When an In atom (neighbours O at 2.07, 2.10, 2.11, 2.23 and 2.36 Å; nearest metal In at 3.10 Å; 1.95 Å from the defect) at an O vacancy (charge +2; the missing O was bonded to 2 In and 1 Zn; nearest metals In at 1.9 Å, Zn at 2.0 Å, In at 2.2 Å, In at 3.0 Å and In at 3.2 Å) in amorphous In-Zn-O with In:Zn = 5:1 is calculated with r2SCAN (remark: such values missed their lab check, which had only other elements; a learned potential made the glass; the structure isn't a minimum in HSE06; the sign means little, as η is near 1), the quadrupole coupling C_Q of ¹¹⁵In is 280 MHz and the field-gradient asymmetry η is 0.98.

We ran r2SCAN on an In atom (bonded to 5 O and 1 H; to 5 O without the defect; 1.96 Å from the defect) at interstitial H (charge -1; as H on metal; nearest metals Ga at 1.6 Å, In at 2.0 Å, Ga at 2.9 Å, Ga at 3.1 Å and Ga at 3.1 Å) in low-density amorphous InGaZnO4 (5.24 g/cm³) (remark: such values missed their lab check, which had only other elements; a learned potential made the glass; usually not the lowest form at this charge; the sign means little, as η is near 1) and found that its quadrupole coupling C_Q of ¹¹⁵In is 110 MHz and its field-gradient asymmetry η is 0.91.

When an In atom (with a share of the trapped electrons; neighbours O at 2.16, 2.19, 2.48 and 2.56 Å; nearest metal Ga at 2.61 Å; 1.82 Å from the defect) at an O vacancy holding one H (charge -1; as H on metal; the missing O was bonded to 3 Ga; nearest metals Ga at 1.6 Å, In at 1.8 Å, Ga at 2.1 Å, Ga at 3.1 Å and Ga at 3.4 Å) in amorphous In-Ga oxide (In:Ga = 1:5) is calculated with r2SCAN (remark: such values missed their lab check, which had only other elements; a learned potential made the glass; metals trap two of the electrons, and in HSE06 such forms are almost never as stable as charge +1; the sign means little, as η is near 1), the quadrupole coupling C_Q of ¹¹⁵In is 296 MHz and the field-gradient asymmetry η is 0.91.

We ran r2SCAN on an In atom (bonded to 4 O; 3.55 Å from the defect) at interstitial H (charge -1; as H on metal; nearest metals In at 1.8 Å, In at 2.0 Å, In at 2.4 Å, In at 3.2 Å and In at 3.6 Å) in amorphous In-Ga-Zn oxide (In:Ga:Zn = 4:1:1) (remark: such values missed their lab check, which had only other elements; a learned potential made the glass; the structure isn't a minimum in HSE06; usually not the lowest form at this charge; includes a lasting rearrangement of the glass) and found that its quadrupole coupling C_Q of ¹¹⁵In is -263 MHz and its field-gradient asymmetry η is 0.74.

We ran HSE06 on r²SCAN geometries on an In atom (bonded to 6 O; 3.73 Å from the defect) at an O vacancy holding one H (charge -1; as H on metal; the missing O was bonded to 2 In and 2 Ga; nearest metals Ga at 2.0 Å, In at 2.2 Å, In at 2.4 Å, Ga at 2.5 Å and Ga at 3.3 Å) in amorphous In-Ga-O with In:Ga = 3:1 (remark: such values missed their lab check, which had only other elements; a learned potential made the glass; it may ionize in a larger cell; metals trap two of the electrons, and in HSE06 such forms are almost never as stable as charge +1; includes a lasting rearrangement of the glass) and found that its quadrupole coupling C_Q of ¹¹⁵In is -103 MHz.

We ran r2SCAN on an In atom (with a share of the trapped electrons; neighbours O at 2.07, 2.11 and 2.14 Å; H at 2.40 Å; nearest metal In at 2.79 Å; 2.09 Å from the defect) at an O vacancy holding one H (charge -1; as H on metal; the missing O was bonded to 2 In and 2 Zn; nearest metals Zn at 2.0 Å, Zn at 2.1 Å, In at 2.1 Å, In at 2.3 Å and In at 3.7 Å) in amorphous mixed oxide of indium, gallium and zinc in the atomic proportions 5:1:6 (remark: such values missed their lab check, which had only other elements; a learned potential made the glass; metals trap two of the electrons, and in HSE06 such forms are almost never as stable as charge +1; includes a lasting rearrangement of the glass) and found that its quadrupole coupling C_Q of ¹¹⁵In is -275 MHz and its field-gradient asymmetry η is 0.20.

We ran HSE06 on r²SCAN geometries on an In atom (bonded to 5 O; 2.90 Å from the defect) at interstitial H (charge -1; as a hydroxyl; nearest metals Ga at 2.4 Å, In at 2.7 Å, In at 2.9 Å, Zn at 2.9 Å and In at 3.1 Å) in amorphous mixed oxide of indium, gallium and zinc in the atomic proportions 2:1:1 (remark: such values missed their lab check, which had only other elements; a learned potential made the glass; the structure isn't a minimum in HSE06; it may ionize in a larger cell; metals trap two of the electrons, and in HSE06 such forms are almost never as stable as charge +1; includes a lasting rearrangement of the glass; the sign means little, as η is near 1) and found that its quadrupole coupling C_Q of ¹¹⁵In is -128 MHz.

We ran HSE06 on r²SCAN geometries on an In atom (bonded to 6 O; to 5 O without the defect; 3.60 Å from the defect) at interstitial H (charge -1; as H on metal; nearest metals Ga at 1.7 Å, In at 2.0 Å, In at 2.7 Å, Ga at 3.0 Å and In at 3.6 Å) in amorphous In-Ga-O with In:Ga = 1:1 (remark: such values missed their lab check, which had only other elements; a learned potential made the glass; usually not the lowest form at this charge) and found that its quadrupole coupling C_Q of ¹¹⁵In is 234 MHz.

We ran r²SCAN with semicore states on an In atom (bonded to 5 O at 2.08 to 2.31 Å) in amorphous In-Zn-O with In:Zn = 1:3 (defect-free, quenched sample 3) (remark: such values missed their lab check, which had only other elements; a learned potential made the glass) and found that its quadrupole coupling C_Q of ¹¹⁵In is 300 MHz.

When an In atom (bonded to 6 O at 2.09 to 2.32 Å) in amorphous mixed oxide of indium, gallium and zinc in the atomic proportions 3:1:2 (defect-free, quenched sample 5) is calculated with LAK on r²SCAN geometries (remark: such values missed their lab check, which had only other elements; a learned potential made the glass), the quadrupole coupling C_Q of ¹¹⁵In is -266 MHz.

We ran LAK on r²SCAN geometries on an In atom (bonded to 4 O and 1 H; to 5 O without the defect; 1.97 Å from the defect) at an O vacancy holding one H (charge +1; as H on metal; the missing O was bonded to 2 In and 2 Zn; nearest metals Zn at 1.8 Å, In at 2.2 Å, Zn at 2.6 Å, In at 3.1 Å and Ga at 3.1 Å) in amorphous mixed oxide of indium, gallium and zinc in the atomic proportions 3:1:1 (remark: such values missed their lab check, which had only other elements; a learned potential made the glass) and found that its quadrupole coupling C_Q of ¹¹⁵In is 371 MHz.

When an In atom (bonded to 6 O at 2.11 to 2.42 Å) in amorphous mixed oxide of indium, gallium and zinc in the atomic proportions 1:1:4 (defect-free, quenched sample 1) is calculated with HSE06 on r²SCAN geometries (remark: such values missed their lab check, which had only other elements; a learned potential made the glass; the sign means little, as η is near 1), the quadrupole coupling C_Q of ¹¹⁵In is -242 MHz.

When an In atom (bonded to 5 O; 3.50 Å from the defect) at interstitial H (charge -1; as a hydroxyl; nearest metals In at 2.6 Å, In at 2.7 Å, In at 3.0 Å, Zn at 3.0 Å and In at 3.2 Å) in amorphous mixed oxide of indium, gallium and zinc in the atomic proportions 4:2:3 is calculated with LAK on r²SCAN geometries (remark: such values missed their lab check, which had only other elements; a learned potential made the glass; metals trap two of the electrons, and in HSE06 such forms are almost never as stable as charge +1), the quadrupole coupling C_Q of ¹¹⁵In is 309 MHz.

When an In atom (bonded to 5 O; 3.91 Å from the defect) at an O vacancy holding one H (charge +1; as H on metal; the missing O was bonded to 4 In; nearest metals In at 2.1 Å, In at 2.2 Å, In at 2.2 Å, In at 2.4 Å and Zn at 3.5 Å) in amorphous In-Zn oxide (In:Zn = 1:1) is calculated with HSE06 on r²SCAN geometries (remark: such values missed their lab check, which had only other elements; a learned potential made the glass), the quadrupole coupling C_Q of ¹¹⁵In is 219 MHz.

When an In atom (bonded to 6 O; 3.20 Å from the defect) at interstitial H (charge +1; as a hydroxyl; nearest metals In at 2.6 Å, Ga at 2.6 Å, In at 2.7 Å, Ga at 2.7 Å and Ga at 3.0 Å) in amorphous mixed oxide of indium, gallium and zinc in the atomic proportions 2:2:1 is calculated with HSE06 on r²SCAN geometries (remark: such values missed their lab check, which had only other elements; a learned potential made the glass), the quadrupole coupling C_Q of ¹¹⁵In is 119 MHz.

We ran r2SCAN on an In atom (with a share of the trapped electrons; neighbours O at 2.09, 2.17, 2.25 and 2.40 Å; nearest metal Zn at 2.67 Å; 3.27 Å from the defect) at interstitial H (charge -1; as a hydroxyl; nearest metals Ga at 2.4 Å, Zn at 2.6 Å, In at 2.9 Å, Zn at 3.0 Å and Zn at 3.0 Å) in amorphous mixed oxide of indium, gallium and zinc in the atomic proportions 1:3:2 (remark: such values missed their lab check, which had only other elements; a learned potential made the glass; metals trap two of the electrons, and in HSE06 such forms are almost never as stable as charge +1; includes a lasting rearrangement of the glass; the sign means little, as η is near 1) and found that its quadrupole coupling C_Q of ¹¹⁵In is -186 MHz and its field-gradient asymmetry η is 0.98.